We ran r2SCAN meta-GGA on an O atom (bonded to 3 In at 2.02 to 2.18 Å) in a-In–Ga–Zn–O with cation ratio In:Ga:Zn = 3:1:1 (defect-free, quenched sample 5) (remark: such values missed their lab check; a learned potential made the glass) and found that its ¹⁷O quadrupolar coupling constant C_Q is 2.97 MHz and its electric-field-gradient (EFG) asymmetry η is 0.26.
We ran LAK on r²SCAN geometries on an O atom (bonded to 3 Ga; 2.84 Å from the defect) at an O vacancy with one H 2.0 Å away (charge -1; as H on metal; the missing O was bonded to 3 Ga; the metals nearest to the vacant site are Ga at 1.2 Å, Ga at 1.5 Å, Ga at 2.9 Å, Ga at 3.3 Å and Ga at 3.5 Å) in amorphous gallium-zinc oxide (5:1 Ga:Zn) (remark: such values missed their lab check; a learned potential made the glass; metals trap two of the electrons; includes a lasting rearrangement of the glass) and found that its ¹⁷O quadrupolar coupling constant C_Q is 5.43 MHz.
When an O atom (bonded to 1 In and 2 Ga; to 2 In and 2 Ga without the defect; 2.33 Å from the defect) at an O vacancy holding one H (charge -1; as H on metal; the missing O was bonded to 2 In and 2 Ga; nearest metals Ga at 1.8 Å, In at 2.4 Å, Ga at 2.5 Å, In at 3.1 Å and In at 3.3 Å) in a-In–Ga–Zn–O with cation ratio In:Ga:Zn = 2:3:1 is calculated with LAK on r²SCAN geometries (remark: such values missed their lab check; a learned potential made the glass; it may ionize in a larger cell; metals trap two of the electrons, and in HSE06 such forms are almost never as stable as charge +1), the ¹⁷O quadrupolar coupling constant C_Q is 4.62 MHz.
We ran r2SCAN meta-GGA on an O atom (bonded to 2 Ga and 1 Zn; 2.48 Å from the defect) at an O vacancy with one H 2.1 Å away (charge -1; as H on metal; the missing O was bonded to 1 Ga and 3 Zn; the metals nearest to the vacant site are Ga at 1.7 Å, Zn at 1.8 Å, Zn at 2.0 Å, Zn at 2.6 Å and Zn at 2.7 Å) in amorphous InGaZnO4 (cooled at 270 K/ps) (remark: such values missed their lab check; a learned potential made the glass; it may ionize in a larger cell; metals trap two of the electrons, and in HSE06 such forms are almost never as stable as charge +1; includes a lasting rearrangement of the glass) and found that its ¹⁷O quadrupolar coupling constant C_Q is 5.43 MHz and its electric-field-gradient (EFG) asymmetry η is 0.59.
When an O atom (bonded to 3 In at 2.07 to 2.09 Å) in amorphous indium-gallium oxide (2:1 In:Ga) (defect-free, quenched sample 6) is calculated with HSE06 on r²SCAN geometries (remark: such values missed their lab check; a learned potential made the glass), the ¹⁷O quadrupolar coupling constant C_Q is 4.70 MHz.
We ran LAK on r²SCAN geometries on an O atom (bonded to 2 In and 2 Zn; 3.97 Å from the defect) at interstitial H (charge +1; as a hydroxyl; nearest metals In at 2.6 Å, In at 2.7 Å, In at 2.8 Å, Zn at 3.0 Å and In at 3.1 Å) in amorphous In-Zn oxide (In:Zn = 1:1) (remark: such values missed their lab check; a learned potential made the glass) and found that its ¹⁷O quadrupolar coupling constant C_Q is 2.91 MHz.
When an O atom (bonded to 4 Zn; 2.33 Å from the defect) at an O vacancy holding one H (charge +1; as H on metal; the missing O was bonded to 1 In and 3 Zn; nearest metals Zn at 2.1 Å, Zn at 2.2 Å, Zn at 2.4 Å, In at 2.4 Å and Zn at 3.1 Å) in amorphous indium-zinc oxide (1:5 In:Zn) is calculated with r2SCAN meta-GGA (remark: such values missed their lab check; a learned potential made the glass), the ¹⁷O quadrupolar coupling constant C_Q is -2.31 MHz and the electric-field-gradient (EFG) asymmetry η is 0.62.
We ran HSE06 on r²SCAN geometries on an O atom (bonded to 2 In and 1 Zn; 3.66 Å from the defect) at interstitial H (charge -1; as H on metal; nearest metals In at 1.9 Å, In at 1.9 Å, In at 3.1 Å, In at 3.3 Å and Zn at 3.4 Å) in amorphous indium-zinc oxide (5:1 In:Zn) (remark: such values missed their lab check; a learned potential made the glass; usually not the lowest form at this charge) and found that its ¹⁷O quadrupolar coupling constant C_Q is 5.11 MHz.
We ran r2SCAN meta-GGA on an O atom (bonded to 2 Ga and 1 Zn; 2.48 Å from the defect) at an O vacancy holding two H (charge 0; as two H on metals; the missing O was bonded to 2 Ga and 1 Zn; nearest metals Ga at 1.8 Å, Ga at 2.4 Å, Zn at 2.6 Å, Ga at 3.0 Å and Ga at 3.6 Å) in a-In–Ga–Zn–O with cation ratio In:Ga:Zn = 1:4:1 (remark: such values missed their lab check; a learned potential made the glass; includes a lasting rearrangement of the glass) and found that its ¹⁷O quadrupolar coupling constant C_Q is 4.10 MHz and its electric-field-gradient (EFG) asymmetry η is 0.67.
When an O atom (bonded to 4 In at 2.18 to 2.26 Å) in a-In–Ga–Zn–O with cation ratio In:Ga:Zn = 10:1:1 (defect-free, quenched sample 5) is calculated with HSE06 on r²SCAN geometries (remark: such values missed their lab check; a learned potential made the glass), the ¹⁷O quadrupolar coupling constant C_Q is 3.04 MHz.
We ran HSE06 on r²SCAN geometries on an O atom (bonded to 1 In and 2 Ga; 2.70 Å from the defect) at interstitial H (charge -1; as H on metal; nearest metals Ga at 1.6 Å, Ga at 2.9 Å, In at 3.0 Å, Zn at 3.5 Å and Ga at 3.5 Å) in amorphous In-Ga-Zn oxide (In:Ga:Zn = 3:2:1) (remark: such values missed their lab check; a learned potential made the glass; usually not the lowest form at this charge) and found that its ¹⁷O quadrupolar coupling constant C_Q is 5.78 MHz.
We ran HSE06 on r²SCAN geometries on an O atom (bonded to 2 In and 2 Ga at 1.91 to 2.58 Å) in amorphous indium-gallium oxide (1:2 In:Ga) (defect-free, quenched sample 4) (remark: such values missed their lab check; a learned potential made the glass) and found that its ¹⁷O quadrupolar coupling constant C_Q is 3.23 MHz.